Compound & Space group & Case & Theory & Remark & Result \\
\hline
ordered In$_{0.5}$Al$_{0.5}$P & P$\bar{4}$m2 & Ge-on-In substitution & hybrid DFT (HSE06) & a lower state may be missing; this method missed its lab check & (+1/0) level relative to the valence band maximum 1.87 eV; (+1/0) level's depth below the conduction band minimum 0.40 eV \\
SiHCl$_3$(ads) → SiHCl$_2$(ads) + Cl(ads) on Si-terminated TaSi$_2$(10$\bar{1}$2), CH$_3$-precovered at 7.9 nm⁻² & - & 1.53 nm² cell & RPBE//rev-vdW-DF2 & the surface itself rearranges; the layer has a lower arrangement that the search missed; the barrier may be too high, as the path starts above the reactants' lowest state; the layer rearranges into a higher form than its reference, and a lower one may exist; the barrier may be too low, as DFT didn't follow the whole path; the reactant is unbound in this method, so this means little & transition-state energy relative to the adsorbed reactant 2.35 eV \\
amorphous In-Ga-Zn-O (In:Ga:Zn = 4:1:1) & - & O atom (bonded to 3 In and 1 Zn; 3.34 Å from the defect) at interstitial H (charge +1; as a hydroxyl; nearest metals In at 2.4 Å, In at 2.6 Å, In at 2.7 Å, Ga at 2.8 Å and Ga at 2.8 Å) & DFT (r2SCAN) & not checked against measurements; a learned potential made the glass; includes a lasting rearrangement of the glass; without the cell's charged background, about 0.2 eV higher per unit of positive charge; with the core hole its sign may differ & ΔE$_B$(O 1s, initial state) with respect to the pristine-film O average 0.29 eV; initial-state chemical shift of the O 1s XPS binding energy from the same atom's defect-free value 0.26 eV \\
adsorbed Ni adatom on a free-standing single puckered layer of GeSe & - & - & rev-vdW-DF2 & - & charge state with the lowest formation energy at midgap E$_F$ 0.00 e \\
bare TiN(111), ending in Ti & - & recoil ejection of Ti from the surface, kick along the outward normal to the Ti atom, which has 3 Ti-N bonds to the surface and is outermost, 0.93 nm² cell at 0 K, one trajectory after a recoil of 7.34 eV & r²SCAN molecular dynamics & - & vertical rise Δz of Ti at 93.53 fs 3.56 Å; vertical rise Δz of Ti at 113.18 fs 4.02 Å; vertical rise Δz of Ti at 138.44 fs 4.54 Å \\
(2×1)-reconstructed bare diamond(100) surface with unbuckled dimers & - & C atom (in C8H23HfN4; bonded to 3 H and N; one of 7 alike) of reacted Hf(NMe2)4 (split into C8H23HfN4 (on C) and H (on C)), coverage 0.99 per nm² & HSE06 ΔSCF on r²SCAN+rVV10 geometries & not checked against measurements; other products may be lower & core-level C 1s binding-energy shift relative to C bonded to 3 H and N in gaseous Hf(NMe2)4, a mean over 8 such atoms 0.09 eV \\
interstitial Y in organosilicate glass (SiCOH) with CH$_2$ making up a quarter of the inter-silicon bridges & - & charge +2, Fermi level at mid-gap, mean over cells' lowest sites & r²SCAN+rVV10 on r²SCAN geometries & not checked against measurements; the glass is a bond-switching model & heat of solution relative to bulk Y 0.88 eV; insertion energy relative to an isolated Y atom -3.46 eV \\
β-trisilicon tetranitride & - & C-on-Si substitution paired with a Ti-on-Si substitution, charge -3, spin 1/2, about C1 symmetry, nucleus: Ti with 4 N at 1.91 to 2.07 Å, part of the defect and with the most spin & r²SCAN on HSE06 geometries & - & spin density integrated over the atom's Voronoi cell 0.889 electrons \\
diamond-cubic germanium & - & substitutional Ni, neutral, 1e20 defects/cm³ & r²SCAN + T-matrix and Boltzmann transport & this method missed its lab check; rough, as its electronic state depends on the k-points & κ$_L$ (300 K, boundary MFP 20 nm) 6.13 W m-1 K-1; κ$_L$ (300 K, boundary MFP 100 nm) 10.9 W m-1 K-1; κ$_L$ (300 K, boundary MFP 1000 nm) 15.1 W m-1 K-1 \\
(101) surface of α-cristobalite SiO$_2$ with 4.9 Q³ silanols per nm² & - & reaction Y-O-H* + ZrCl4 → Y-O-ZrCl3* + HCl (next cycle's ligand exchange; following O-H* + YCp3 → O-Y(C5H5)2* + CpH and then O-Y(C5H5)2* + H2O → O-Y(C5H5)(OH)* + CpH and then O-Y(C5H5)(OH)* + H2O → O-Y(OH)2* + CpH; the grafted Y is bonded to three O and one OH of the surface), 1.63 nm² cell & transition-state theory on HSE06-D3(BJ)//r²SCAN+rVV10 & r2SCAN+rVV10 missed its lab check on barriers; a surface group had already gained or lost an atom, unlike in the equation; the products lie above the transition state; the starting fragment isn't quite the equation's & log10 of the rate constant (s⁻¹) for reaction from the adsorbed state at 100 °C -2.7; log10 of the rate constant (s⁻¹) for reaction from the adsorbed state at 200 °C 0.5; log10 of the rate constant (s⁻¹) for reaction from the adsorbed state at 300 °C 2.6; log10 of the rate constant (s⁻¹) for reaction from the adsorbed state at 400 °C 4.0 \\
short-circuited Ru(0001)/wurtzite AlN(0001)/Ru(0001) capacitor & - & 16 cation planes thick, hcp Ru strained to fit the film, abrupt single-domain model & TASK on r²SCAN+rVV10 geometries & not checked against measurements; sensitive to the k-mesh & through-thickness electric field in the film (positive along P, negative against it) 0.3 MV/cm \\
OH adsorbate on Rh(111) precovered with acetylacetonate (acac) at an areal density of 1.3 nm⁻² & - & 1.57 nm² cell, acac: acetylacetonate & rev-vdW-DF2 & - & minimum bond length from adsorbed-species oxygen to surface rhodium 2.11 Å; intra-adsorbate O–H bond length 0.99 Å \\
amorphous Ta3N5 & - & reaction Ta-N + NH3 → Ta-NH2 + H-N of one molecule with one Ta-N bond, at one 2.04 Å bond picked as typical, with the attacked Ta bonded to 6 N, and the leaving N to 4 Ta at angles of 99°, 112° and 127° to the bond & r²SCAN+rVV10 & a learned potential made the glass; other bonds change too & zero-point shift in the energy of the molecular precursor state at the bond (free gas and empty glass as reference) 0.16 eV \\
monoclinic hafnium(IV) oxide & - & hafnium–oxygen divacancy, on the O site with 3 Hf neighbours at a mean 2.08 Å, net spin 0 μB at charge -2 and 1 μB at charge -3, in a metastable form at charge -3 & DD-r²SCAN & the host also self-traps holes; such values missed their lab check & vertical optical emission energy, defect to valence band, charge -3 before capture 4.14 eV \\
reaction Al(N(CH3)2)(iPr-amd)* → Al(N(CH3)2)* + iPr-amd* on Al-terminated NiAl(100) & - & iPr-amd: N,N'-diisopropylacetamidinate & harmonic transition-state theory on rev-vdW-DF2 & this method missed its lab check on barriers & log₁₀ of the forward rate constant k$_f$ (s⁻¹) at 200 °C 7.6; log₁₀ of the forward rate constant k$_f$ (s⁻¹) at 300 °C 8.6; log₁₀ of the forward rate constant k$_f$ (s⁻¹) at 400 °C 9.3; log₁₀(k_−1/s⁻¹), reverse step, per site with θ = 1 for each reacting adsorbate, T = 300 °C 3.3 \\
O interstitial near the amorphous HfO$_2$/amorphous InGa$_3$Zn$_2$O$_8$ interface & - & 1.1 Å into the amorphous InGa3Zn2O8 from interface 1, bonded to 1 Hf + 1 O at charge +2, bonded to 1 Ga + 1 Hf + 1 In at charge -2 & hybrid DFT (HSE06) & one site in one model; a metastable level; includes a wider rearrangement of the stack; not converged with the cell's size; this method missed its lab check & defect level (-1/-2) above E$_V$ of a-InGa$_3$Zn$_2$O$_8$ 1.15 eV; trap depth below the conduction band of amorphous InGa$_3$Zn$_2$O$_8$, -1/-2 transition 1.71 eV; defect level (-1/-2) above E$_V$ of a-HfO$_2$ 0.63 eV; trap depth below the conduction band of amorphous HfO$_2$, -1/-2 transition 4.93 eV \\
amorphous In-Ga-Zn-O (In:Ga:Zn = 1:2:1) & - & In atom (bonded to 6 O; to 5 O without the defect; 2.51 Å from the defect) at interstitial H (charge -1; as a hydroxyl; nearest metals Ga at 2.3 Å, Ga at 2.4 Å, In at 2.5 Å, Ga at 2.6 Å and In at 2.9 Å) & DFT (r2SCAN) & not checked against measurements; a learned potential made the glass; metals trap two of the electrons, and in HSE06 such forms are almost never as stable as charge +1; includes a lasting rearrangement of the glass; without the cell's charged background, about 0.2 eV higher per unit of positive charge; with the core hole its sign may differ & ΔE$_B$(In 1s, initial state) with respect to the pristine-film In average 0.09 eV; initial-state chemical shift of the In 1s XPS binding energy from the same atom's defect-free value -0.50 eV \\
In$_2$O$_3$ in the amorphous state & - & In atom (bonded to 6 O; 3.66 Å from the defect) at an O vacancy with one H 3.3 Å away (charge -1; as H on metal; the missing O was bonded to 3 In; the metals nearest to the vacant site are In at 1.4 Å, In at 1.9 Å, In at 2.3 Å, In at 3.1 Å and In at 3.8 Å) & DFT (r2SCAN) & not checked against measurements; a learned potential made the glass; metals trap two of the electrons, and in HSE06 such forms are almost never as stable as charge +1; without the cell's charged background, about 0.2 eV higher per unit of positive charge; with the core hole its sign may differ & ΔE$_B$(In 1s, initial state) with respect to the pristine-film In average 0.04 eV; initial-state chemical shift of the In 1s XPS binding energy from the same atom's defect-free value 0.00 eV \\
Si at the Σ9 (221)[1-10] symmetric tilt grain boundary in bcc W & - & one solute atom per 0.90 nm² & DFT (r2SCAN) & only its sign was checked against measurements & change in Griffith work of interfacial separation per solute atom (Rice-Wang, negative if embrittling), solute at the energetically preferred site on either fracture surface -0.36 eV; ΔW$_{sep}$ (solute at its lowest-energy fracture-surface site) -0.06 J/m^2 \\
diamond cubic Si & Fd-3m & Au on Si's site next to interstitial Fe, charge -1, spin 2, about Cs symmetry, nucleus: Au with 4 Si at 2.32 to 2.44 Å and 1 Fe at 2.53 Å, part of the defect, 2.53 Å from the atom with the most spin & PBEsol on HSE06 geometries & the ground state is unsure; another electronic state than HSE06's; not a gapped ground state in this method & spin density integrated over the atom's Voronoi cell 0.138 electrons \\
reactant complex of the gas-phase oxidative addition MoHCp(CO)2 + SiH2Cl2 → MoH2(SiHCl2)Cp(CO)2 & - & singlet & ωB97X-D3(BJ) & - & Si–H distance (bond broken in the reaction) 1.47 Å; Mayer bond order of the Si–H bond broken in the reaction 0.94; r(Mo–Si) for the bond made in the reaction 3.21 Å; Mayer bond index of the Mo-Si bond that the reaction creates 0.16; r(Mo–H) for the bond made in the reaction 3.45 Å; Mayer bond index of the Mo-H bond that the reaction creates 0.00 \\
Mn monomer on Hf(0001) & - & - & transition-state theory on RPBE with PBEsol's prefactor & the same calculation in r2SCAN+rVV10 missed its lab check on barriers; the adatom is metastable, as it's lower once it enters or rearranges the surface; the slab's magnetism may be an artefact & jump rate per path along the easiest diffusion direction at 25 °C 7.9e+10 s⁻¹ \\
amorphous GaZnO_x (Ga/Zn = 1/2) & - & O atom (bonded to 1 Ga and 3 Zn; 3.36 Å from the defect) at an O vacancy with one H 4.0 Å away (charge -1; as H on metal; the missing O was bonded to 1 Ga and 2 Zn; the metals nearest to the vacant site are Zn at 1.4 Å, Zn at 1.7 Å, Ga at 2.1 Å, Ga at 3.1 Å and Zn at 3.2 Å) & DFT (r2SCAN) & such values missed their lab check; a learned potential made the glass; metals trap two of the electrons, and in HSE06 such forms are almost never as stable as charge +1 & nuclear quadrupole coupling constant C_Q of ¹⁷O -1.52 MHz; quadrupole asymmetry parameter η 0.65 \\
vanadium disilicide (VSi$_2$) & P6$_2$22 & interstitial He (He$_{\mathrm{i}}$) diffusion, in the fastest direction, along [001] & RPBE + harmonic transition-state theory on rescaled r²SCAN geometries and vibrations & not checked against measurements; rough, as the barrier is comparable to kT; most of the impurity would be trapped at vacancies, so a measured diffusivity would be lower; reaching this path from the most stable site may cost more & log₁₀ D (D in m²/s) at 100 °C -7.4; log₁₀ D (D in m²/s) at 400 °C -7.0; log₁₀ D (D in m²/s) at 800 °C -6.9; effective activation energy of diffusivity, −k$_B$ d(ln D)/d(1/T), at 400 °C 0.05 eV; log₁₀[D₀/(m² s⁻¹)] at 400 °C -6.6 \\
indium gallium zinc oxide (InGaZnO$_4$) & P2/m & Ga-on-Zn antisite paired with a Zn monovacancy, with its cations ordered, net spin 1 μB at charge +2 and 0 μB at charge +1 & hybrid DFT (HSE06) & one charge is never the lowest (negative U) & mass-weighted structural difference ΔQ = (Σ m$_i$ ΔR_i²)^½ between charge states +2 and +1 3.12 amu^½ Å; largest atomic displacement between the +2 and +1 charge states 0.27 Å \\
amorphous In-Ga-Zn oxide (In:Ga:Zn = 5:1:6) & - & O atom (bonded to 2 In and 2 Zn; to 1 In and 2 Zn without the defect; 2.57 Å from the defect) at interstitial H (charge -1; as H on metal; nearest metals Zn at 1.7 Å, In at 1.9 Å, Zn at 2.2 Å, Zn at 3.3 Å and In at 3.5 Å) & DFT (r2SCAN) & not checked against measurements; a learned potential made the glass; usually not the lowest form at this charge; without the cell's charged background, about 0.2 eV higher per unit of positive charge; with the core hole its sign may differ & ΔE$_B$(O 1s, initial state) with respect to the pristine-film O average -0.24 eV; initial-state chemical shift of the O 1s XPS binding energy from the same atom's defect-free value 0.17 eV \\
the first transition state in the aqueous cleavage of the Hf-O bond of Hf(OH)3-OHf(OH)3 (a cluster model of HfO2) by HF & - & 2 further explicit waters, etchant at 1 mol/L, a path on which the metal first binds the new group; at this point: Hf-F forms and H transfer & B3LYP-D4/C-PCM & - & hafnium–oxygen separation along the bond to the leaving group 2.140 Å; imaginary-mode frequency ν$_i$ (magnitude) 68 cm^-1; Hf···F distance for the bond being formed 3.214 Å; entering group–reaction centre–leaving group angle 71 deg \\
amorphous In-Zn oxide (In:Zn = 2:1) & - & In atom (neighbours O at 2.08, 2.08, 2.16 and 2.29 Å; H at 1.81 Å; nearest metal In at 2.99 Å; 1.81 Å from the defect) at an O vacancy with one H 2.7 Å away (charge 0; as H on metal; the missing O was bonded to 3 In; the metals nearest to the vacant site are In at 1.7 Å, Zn at 2.4 Å, In at 2.5 Å, Zn at 2.5 Å and Zn at 3.2 Å) & LAK on r²SCAN geometries & a learned potential made the glass; the structure isn't a minimum in HSE06; it may ionize in a larger cell; this form is never the stable one in HSE06 & s contribution to the local spin moment in the PAW sphere -0.006 electrons; p-projected spin density integrated over the atomic PAW sphere 0.000 electrons; atomic d spin population ρ$_d$ within the PAW radius 0.011 electrons \\
(Mg, Nb)-codoped t-HfO$_2$ (P42/nmc) with dopants on 6.25% and 12.5% of cation sites, respectively & - & stress-free, one quasi-random Hf26Nb4Mg2O64 cell & r²SCAN+rVV10 & the tetragonal cell is distorted, and is tetragonal only on average & volume per cation 32.85 Å³ \\
gaseous TeS2 & - & name: tellurium disulfide & binary-encounter-Bethe (BEB) theory on G0W0 levels//ωB97X-D3(BJ) & this method missed its lab check & maximum total electron-impact ionization cross section 13.4 Å² \\
bare monoclinic ZrO2(001) & - & ordered monolayer of the phosphonic acid C10H6F17O3P (R-PO(OH)2 → RPO3H* + H*, R = 1H,1H,2H,2H-perfluorodecyl, H* on a surface anion), 3.73 molecules per nm², 1 per cell & rev-vdW-DF2 & this kind of calculation missed its lab check; such changes were mostly too negative; the surface may rebuild to a lower form & work function shift relative to the uncoated surface, from the vacuum potential step in the absence of band bending 0.42 eV \\
a shorted capacitor of polar (Pca21) HfO2 (111) between Au(111) electrodes & - & 6 cation planes thick, fcc Au strained to fit the film, abrupt single-domain model, polarization counted from cubic fluorite & r²SCAN+rVV10 & not checked against measurements & min. principal electrode strain for lattice matching to the film (tensile > 0) -7.7 %; maximum in-plane principal strain applied to the electrode to match the film (positive for tension) -5.2 % \\